## RuO2/o-Hf0.5Zr0.5O2/RuO2 stack in short circuit ((001)-oriented Pca2_1 film, O-terminated (100) electrodes), 8 cation planes thick, ordered alloy, rutile RuO2 strained to fit the film, abrupt single-domain model, polarization counted from cubic fluorite, polarized from bottom to top, with one O moved from the film's outermost layer into the electrode at the top interface, one per 79 Å², neutral cell
r2SCAN+rVV10 results
remark: not checked against measurements; the moved atom left the layer that it was put in; the defect is spread over several sites; the film became distorted at an interface
post-relaxation distance from the vacant lattice site to the closest Ru: 1.94 angstrom
post-relaxation distance from the vacant lattice site to the closest O: 2.32 angstrom
post-relaxation distance from the vacant lattice site to the closest Hf: 2.11 angstrom
distance from the moved O to the nearest Zr (after relaxation): 2.10 Å
distance from the moved O to the nearest Ru (after relaxation): 1.93 Å
distance from the moved O to the nearest O (after relaxation): 2.21 Å